DFT results

* double perovskite barium magnesium tungstate: a fit to the RPA's screening (on r2SCAN's bands) screening wave vector 1.44 Å⁻¹
* Pr2NiSn4 (space group Pnma): r²SCAN principal plasma energy ratio ħω_p,mid/ħω_p,max 0.93, solar absorptivity of a planar surface 43 %, light transmittance τv of a layer of thickness 10 nm under daylight illumination 23 %, quasi-static Q_LSPR (−ε1/ε2) at 633 nm 0.00, reflectance (633 nm) 54 %, difference in reflectivity between polarization directions at a wavelength of 633 nm 3 points
* TaMo2 (space group P-3m1, No. 164), (12-31) facet: r²SCAN work function Φ 4.0 eV
* Sc8Sb2TeSeI8 (space group P2/m, No. 10), (001) facet: r²SCAN surface energy per unit area 0.0 J/m²
* Rb6O (space group Cmmm, No. 65): optB86b-vdW magnetic moment 0.0 μB/atom
* CuGe2O5 (space group Pmc21): HSE06 atomic volume 14 A^3/atom
* HfS (space group P63/mmc), (10-13) surface: r²SCAN work function Φ 4.1 eV
* ZrTcGe (space group P4/nmm): r²SCAN density 8.33 g/cm³, atomisation energy per atom 5.84 eV per atom, Fermi-level density of states 0.777 per eV per atom
* Cs2TlAs3P4 (space group Cc): r2SCAN+rVV10 elastic shear modulus 6 GPa, elastic modulus (E) 15 GPa
* TiW3C3 (space group Pm-3m): r²SCAN magnetic moment 0.0 μB/atom
* La2Pd11Ga3Th4O10 (space group P4mm, No. 99): r²SCAN magnetic moment 0.0 μB/atom
* RhO2 (space group I4/m): r2SCAN+rVV10, from the Fermi surface ⟨ħω_p⟩ 1.06 eV
* B6N (space group R-3m, No. 166): r²SCAN E_f -0.4 eV per atom
* Mg2Ti3O8 (space group P-1, No. 2): PBE0 static k value 24
* W4Cu2Ga7Al2Ge (space group P-42m, No. 111): r²SCAN elastic shear modulus 99 GPa, elastic modulus (E) 250 GPa
* PdCu5Zn6 (space group P-3m1, No. 164): r²SCAN magnetic moment 0.0 μB/atom